Calculated properties

formula; system; theory; remark; quadrupole coupling C_Q of ¹⁷O [MHz]; field-gradient asymmetry η
low-density a-InGaZnO4 model with ρ = 5.24 g·cm⁻³; "O atom (bonded to 1 In, 1 Ga and 1 Zn; 3.38 Å from the defect) at an O vacancy (charge 0; the missing O was bonded to 2 In and 2 Zn; nearest metals In at 1.5 Å, Zn at 2.3 Å, In at 2.3 Å, Zn at 3.3 Å and Ga at 3.4 Å)"; r2SCAN; "such values missed their lab check; a learned potential made the glass"; 6.05; 0.09